At the DFT (PBEsol) level, YAu5 (space group F-43m) shows a bulk elastic modulus of 145 GPa.